Simulation summary

1. amorphous HfO₂ surface with an OH density of 6.7 nm⁻², reaction O-H* + Hf(NEtMe)4 → O-Hf(NEtMe)3* + HNEtMe (Hf(NEtMe)4 = tetrakis(ethylmethylamido)hafnium) at a full inhibitor layer of bis(dimethylamino)dimethylsilane (bound by SiMe2(NMe2)2 + H* → SiC4H12N* + C2H7N; 1.7 per nm²), surface cell area 1.19 nm², p = 10 Pa: transition-state theory on ωB97M-V//r²SCAN+rVV10 (remark: not checked against measurements; a surface atom is drawn up, over an unknown barrier; an unconfirmed saddle; one patch of a glass that a learned potential made; with estimated vibrations) log10 of the net rate per site in s⁻¹, ignoring competing reactions (150 °C) -13.3, log10 of the net rate per site in s⁻¹, ignoring competing reactions (250 °C) -11.8, log10 of the net rate per site in s⁻¹, ignoring competing reactions (350 °C) -10.8
2. amorphous Si3N4 with 4.3 NH2 and 4.3 NH per nm², reaction N-H* + MoO2(acac)2 → N-MoO(OH)(acac)2* (MoO2(acac)2 = bis(acetylacetonato)dioxomolybdenum), 2.33 nm² cell, gas at 10 Pa: transition-state theory on r²SCAN+rVV10 (remark: this method missed its lab check on sticking probabilities; its edge-sharing tetrahedra may be unusually reactive; one patch of a glass that a learned potential made; the product can fall back, so it assumes a further step that takes 1 s; the slab has a lower form; with estimated vibrations) log10 of the net rate per site in s⁻¹, ignoring competing reactions (150 °C) -7.6, log10 of the net rate per site in s⁻¹, ignoring competing reactions (250 °C) -9.3, log10 of the net rate per site in s⁻¹, ignoring competing reactions (350 °C) -10.4, log10 of the net rate per site in s⁻¹, ignoring competing reactions (450 °C) -11.1
3. amorphous SiO₂ surface with an OH density of 4.1 nm⁻², reaction O-[C4H12NSi]* + AlMe2(OiPr) → O-AlMe(OiPr)* + [C4H12NSi]Me (AlMe2(OiPr) = isopropoxodimethylaluminium) at a full inhibitor layer of bis(dimethylamino)dimethylsilane (bound by SiMe2(NMe2)2 + H* → SiC4H12N* + C2H7N; 2.1 per nm²), less one molecule per cell,, surface cell area 1.45 nm², p = 10 Pa: transition-state theory on r²SCAN+rVV10 (remark: not checked against measurements; one patch of a glass that a learned potential made; the reference layer relaxed to a lower form; the slab has a lower form; with estimated vibrations) log10 of the net rate per site in s⁻¹, ignoring competing reactions (150 °C) -14.7, log10 of the net rate per site in s⁻¹, ignoring competing reactions (250 °C) -9.6, log10 of the net rate per site in s⁻¹, ignoring competing reactions (350 °C) -8.1
4. clean Ru(0001), reaction Hf(OtBu)4 → C16H35HfO4* + H* (by C-H scission; Hf(OtBu)4 = tetrakis(tert-butoxo)hafnium) at a full inhibitor layer of pyridine (bound by pyridine → pyridine*; 2.5 per nm²), less one molecule per cell,, surface cell area 1.57 nm², p = 10 Pa: transition-state theory on rev-vdW-DF2//r²SCAN+rVV10 (remark: not checked against measurements; assumes that the H is carried off; with estimated vibrations) log10 of the net rate per site in s⁻¹, ignoring competing reactions (150 °C) -3.0, log10 of the net rate per site in s⁻¹, ignoring competing reactions (250 °C) -3.5, log10 of the net rate per site in s⁻¹, ignoring competing reactions (350 °C) -3.9
5. bare W(110), reaction [C2H3O2]* + MoOF4 → F* + [C2H3O2]MoOF3* at a full inhibitor layer of acetic acid (bound by AcOH → C2H3O2* + ½ H2; 7.4 per nm²), 1.48 nm² cell, gas at 10 Pa: transition-state theory on optB88-vdW//r²SCAN+rVV10 (remark: not checked against measurements; a higher saddle may lie on the way; each molecule is taken to wait as the bound ion; from a constrained structure, not a true saddle; the adsorbed precursor is ionized, so this holds only at about one per cell; the product can fall back, so it assumes a further step that takes 1 s; with estimated vibrations) log10 of the net rate per site in s⁻¹, ignoring competing reactions (250 °C) -16.5, log10 of the net rate per site in s⁻¹, ignoring competing reactions (400 °C) -15.3, log10 of the net rate per site in s⁻¹, ignoring competing reactions (550 °C) -15.0
6. bare (100) face of TiN, reaction [C2H5O]* + Ru(EtCp)(dmpd) → dmpd* + [C2H5O]Ru(EtCp) (Ru(EtCp)(dmpd) = (2,4-dimethylpentadienyl)(ethylcyclopentadienyl)ruthenium) at a full inhibitor layer of ethanol (bound by EtOH → C2H5O* + ½ H2; 6.7 per nm²), less one molecule per cell,, surface cell area 1.78 nm², p = 10 Pa: transition-state theory on rev-vdW-DF2//r²SCAN+rVV10 (remark: not checked against measurements; from a constrained structure, not a true saddle; the final products' energy is unknown; with estimated vibrations) log10 of the net rate per site in s⁻¹, ignoring competing reactions (150 °C) -65.6, log10 of the net rate per site in s⁻¹, ignoring competing reactions (250 °C) -53.3, log10 of the net rate per site in s⁻¹, ignoring competing reactions (350 °C) -45.0
7. amorphous Al₂O₃ surface with an OH density of 7.2 nm⁻², reaction [C6H5N]H* + AlMe3 → [C6H5N]AlMe2* + CH4 (AlMe3 = trimethylaluminium) at a full inhibitor layer of aniline (bound by aniline + OH* → C6H6N* + H2O; 4.5 per nm²), less one molecule per cell,, surface cell area 1.11 nm², p = 10 Pa: transition-state theory on r²SCAN+rVV10 (remark: not checked against measurements; one patch of a glass that a learned potential made; the slab has a lower form; with estimated vibrations) log10 of the net rate per site in s⁻¹, ignoring competing reactions (150 °C) -2.1, log10 of the net rate per site in s⁻¹, ignoring competing reactions (250 °C) -2.1, log10 of the net rate per site in s⁻¹, ignoring competing reactions (350 °C) -2.1